Calculated properties

Ba2La2Cu2Se3S3 [Pm], +4.5% biaxial strain in the (001) plane, other dimensions held | hybrid DFT (HSE06) | mean NN distance: 2.748 Å | minimum distance from Cu to its nearest neighbors: 2.339 Å | longest Cu–neighbour distance in the first coordination sphere: 2.949 Å
Cu1 O6 V2 [No. 2] | DFT (PBEsol) | mean NN distance: 1.735 Å
Cd1 Hg1 S1 Se1 [No. 156], using the HgZnSSe cell parameters | DFT (r2SCAN) | mean NN distance: 2.497 Å | mean bond length between the Cd site and its 4 nearest neighbours: 2.530 Å
C1 W1 [No. 129], +2.25% biaxial strain parallel to (100), zero out-of-plane strain | DFT (r2SCAN) | mean NN distance: 2.192 Å | minimum distance from W to its nearest neighbors: 2.192 Å | longest W–neighbour distance in the first coordination sphere: 2.377 Å
S4 Se1 Ta3 Te1, free-standing 2D crystal | DFT (r2SCAN) | mean NN distance: 2.514 Å | vertical distance between the top and bottom atoms: 3.603 Å | lattice parameter a: 5.983 Å | length of lattice vector b: 10.35 Å | mean bond length between the Ta site and its 6 nearest neighbours: 2.548 Å
Cd3 Mg1 Se5 Te1 Zn2 [No. 8], +2.25% shear, axes [100] and [010] | hybrid DFT (HSE06) | mean NN distance: 2.549 Å | minimum distance from Cd to its nearest neighbors: 2.638 Å | longest Cd–neighbour distance in the first coordination sphere: 2.819 Å
Cr6 Fe7 [No. 166], +2% biaxial strain parallel to (0001), zero out-of-plane strain | DFT (PBEsol) (remark: doubtful) | mean NN distance: 2.320 Å | minimum distance from Fe to its nearest neighbors: 2.261 Å | longest Fe–neighbour distance in the first coordination sphere: 2.729 Å
Hf1 Se6 Zr2 [No. 163], +2% biaxial strain parallel to (0001), zero out-of-plane strain | r2SCAN+D3(BJ) | mean NN distance: 2.685 Å | minimum distance from Zr to its nearest neighbors: 2.707 Å | longest Zr–neighbour distance in the first coordination sphere: 2.707 Å